Computed values

a-SiO<sub>2</sub> with a surface OH coverage of 4.1 per nm², reaction O-H* + Mo(NMe2)4 → O-Mo(NMe2)3* + HNMe2 (Mo(NMe2)4 = tetrakis(dimethylamido)molybdenum) at a full inhibitor layer of (dimethylamino)trimethylsilane (bound by SiMe3(NMe2) + H* → SiC3H9* + C2H7N; 2.8 per nm²), less one molecule per cell,, 1.45 nm² supercell, gas pressure 10 Pa by transition-state theory on r²SCAN+rVV10 (remark: not checked against measurements; from a constrained structure, not a true saddle; its electronic state is in doubt; one patch of a glass that a learned potential made; the slab has a lower form; with estimated vibrations) → log10 of the net rate per site in s⁻¹, ignoring competing reactions (150 °C) -8.8, log10 of the net rate per site in s⁻¹, ignoring competing reactions (250 °C) -8.1, log10 of the net rate per site in s⁻¹, ignoring competing reactions (350 °C) -7.6